With TPSS, we obtain for Ca₂AsP₅ (Cm, no. 8) (remark: doubtful: it includes the strain energy of another functional's geometry) an energy of mixing ΔE_mix (reference states: CaAs₃ and CaP₃, both in space group C2/m) of 21.42 meV atom⁻¹.